Simulation summary

formula & space group & system & functional & remark & result \\
\hline
TaW3S4Se4 & Pmm2 & Sb substituting for Se (next to 3 W), 1 in 8 & rev-vdW-DF2 & - & substitutional energy 2.12 eV \\
AuLaAs & P6$_3$/mmc, hexagonal & (11$\bar{2}$0) surface, 4.4 Å thick layer & DFT (PBEsol) & - & average nearest-neighbour interatomic distance 2.798 angstrom; extent of the slab's atomic coordinates along the surface normal 2.630 angstrom; separation of the closest pair of atoms 2.656 angstrom \\
MgAl2O4 & Cmcm & Na substituting for Al, 12.5% Na & MS1 & - & total magnetic moment per cell 1.998 Bohr magnetons; largest on-site spin moment 0.534 Bohr magnetons \\
Cr3Si-type PtMo$_3$ & - & Fe substitutional on Mo, 1 out of 24 & DFT (PBEsol) & - & substitutional energy 0.42 eV \\
V$_2$Ta$_3$C$_5$ & C2/m, monoclinic & P substitutional on C (next to 3 Ta and 3 V), 1 out of 15 & DFT (PBEsol) & - & substitutional energy 0.80 eV \\
Ti$_2$HfC & Cmmm, orthorhombic & (100) surface, 11.4 Å thick layer & mBEEF & doubtful: it includes the strain energy of another functional's geometry & surface energy per unit area 1.84 J/m2 \\
GaIn$_5$N$_2$As$_4$ & Cm, monoclinic & - & HSE06 hybrid DFT & - & computed energy band gap 0.00 eV \\
AlCu$_2$Pt & I$\bar{4}$m2, tetragonal & neutral Pt vacancy defect, 32-atom simulation cell & r²SCAN+SOC & - & density of states N(E) averaged over approximately E$_F$ ± 0.4 eV 0.335 states/eV per atom \\
Ga$_5$InAl$_2$As$_7$Sb & Pm, monoclinic & - & r2SCAN meta-GGA & - & mass per unit volume 4.981 g/cm^3; average nearest-neighbour interatomic distance 2.480 angstrom; unit-cell parameter a 7.083 angstrom; b-axis length 4.088 angstrom; lattice parameter c 13.61 angstrom; conventional unit-cell parameter β 100.2 deg \\
Al$_7$Au & Fm$\bar{3}$m, cubic & neutral C interstitial, 64-atom supercell, Au-rich conditions & PET-OMat-S (machine-learned potential) & - & formation energy E$_f$ 0.88 eV \\
Ag$_2$PdPt$_5$ & C2/m, monoclinic & neutral Pt vacancy defect (next to 4 Pd and 8 Pt), 32-atom supercell, referenced to the pure elements & MS-PBEl & doubtful: it includes the strain energy of another functional's geometry & formation energy E$_f$ 1.23 eV \\
Ti$_2$HfSiO$_8$ & Cmm2, orthorhombic & neutral Ti on the Hf site, 48-atom simulation cell & LDA+U & - & computed width of the largest electronic gap close to E$_F$ 1.928 eV; computed energy separation between the highest filled and lowest empty states 1.928 eV \\
G-phase Al$_{12}$Mn & - & Bi substitutional on Mn, 1 out of 4 & r²SCAN+rVV10 & - & density of states N(E) averaged over approximately E$_F$ ± 0.4 eV 0.360 states/eV per atom \\
Mg2ScZrAu2Ag2 & P-4m2 & Ta substituting for Zr, 1 in 4 & r2SCAN meta-GGA & - & unit-cell parameter a 4.723 angstrom; lattice parameter c 6.632 angstrom; ⟨d$_{NN}$⟩ (dopant site, 8-fold coordination) 2.804 angstrom; change in cell volume per atom -0.869 % \\
Ni$_2$Mo$_3$W$_3$ & P4mm, tetragonal & neutral Ni vacancy defect (next to 8 Mo and 4 W), 32-atom simulation cell & mBEEF & - & density of states N(E) averaged over approximately E$_F$ ± 0.4 eV 0.856 states/eV per atom \\
CoFeTa$_4$ & I422, tetragonal & (100) surface, 6.0 Å thick layer & r2SCAN meta-GGA & - & surface energy per unit area 3.13 J/m2 \\
Co$_2$BaF$_6$ & P$\bar{3}$1m, trigonal & (11$\bar{2}$0) surface, 5.3 Å thick layer & r2SCAN meta-GGA & - & surface energy per unit area 0.48 J/m2 \\
PbIn$_9$Zr$_4$Mg$_2$ & Cm, monoclinic & middle pair & DFT (PBEsol) & - & density of states N(E) averaged over approximately E$_F$ ± 0.4 eV 0.494 states/eV per atom; pair interaction energy (negative = attractive) -0.064 eV \\
W3Mo2S5Se5 & Cm & - & r²SCAN+D3(BJ)-ATM & - & formation enthalpy -0.85 eV per atom \\
TlP5 & Pmc21 & Si substituting for P (site 4 of 8), 1 in 20 & TASK & doubtful & total magnetic moment per cell 0.331 Bohr magnetons; largest on-site spin moment 0.091 Bohr magnetons \\
CdPtRh2O6 & Cmmm & N substituting for O (2-fold site), 1 in 24 & WC & - & density of states N(E) averaged over approximately E$_F$ ± 0.4 eV 0.581 states/eV per atom \\
Sn5Ge6Si5 & P1 & - & HSE03 & - & computed energy separation between the highest filled and lowest empty states 0.190 eV \\
LaYPdCu & F-43m & Ag substituting for Cu, 1 in 8 & HSE06 hybrid DFT & - & substitutional energy -0.15 eV \\
MnCu$_4$Te$_2$Se$_2$ & C2, monoclinic & - & HSE06 hybrid DFT & - & magnetic moment per atom 0.36 μ_B/atom \\
TaGaSrO$_5$ & C2/c, monoclinic & - & DFT (PBEsol) & - & hole effective mass (harmonic mean over directions) 2.492 m0; 50th-percentile optical transition energy 7.912 eV \\
AgPd$_2$RhSc$_4$ & R$\bar{3}$m, rhombohedral & - & r2SCAN meta-GGA & - & volume per atom 18.0 A^3/atom \\
Zr$_8$N$_2$O & C2/m, monoclinic & (010) surface, 3.8 Å thick layer & HSE12s & doubtful: it includes the strain energy of another functional's geometry & surface energy per unit area 2.21 J/m2 \\
Sn4RuP4 & P1 & - & HSE06 hybrid DFT & - & mass per unit volume 5.923 g/cm^3; average nearest-neighbour interatomic distance 2.471 angstrom; unit-cell parameter a 5.411 angstrom; b-axis length 6.129 angstrom; lattice parameter c 6.737 angstrom; mean Sn–neighbor distance (4 nearest neighbors) 2.576 angstrom \\
Al$_2$InP$_2$As & I$\bar{4}$m2, tetragonal & (100) surface, 4.0 Å thick layer & HSE06 hybrid DFT & - & surface energy per unit area 0.65 J/m2 \\
Zn$_2$SiO$_4$ phase II & - & H substitutional on O, 1 out of 16 & r²SCAN+D4 & - & substitutional energy 5.98 eV \\
In5Ga2P4As3 & Cm & neutral P vacancy (site 4 of 4), 42-atom cell, from the pure elements & mBEEF & doubtful: it includes the strain energy of another functional's geometry & formation energy E$_f$ 3.01 eV \\
H2CuSeO5 & P-1 & F substituting for O (site 5 of 5), 1 in 20 & HSE06 hybrid DFT & doubtful & computed width of the largest electronic gap close to E$_F$ 2.202 eV \\